Simulation summary

We ran DFT (PBEsol) on rhombohedral Ta3W(0001) (R-3m) (3.8 Å film) and found that its calculated energy gap is 0.0 eV. When the (100) surface of Ru2NiCuAl4 (I4mm) (8.0 Å film) is calculated with DFT (r2SCAN), the density of states within about 0.2 eV of the Fermi energy is 0.505 states/eV per atom. We ran DFT (PBEsol) on rhombohedral Pb4SnSe4Te (R-3m) and found that its compression modulus is 52 GPa. We ran rigid-ion Morse (force field) on orthorhombic barium metasilicate (P212121) and found that its volume per atom is 16 Å³ per atom.